Calculated properties

[r²SCAN] InO9Ta3 (102) surface (P2_1/m), top layer 2 O, then O: surface energy per unit area = 0.9 J/m²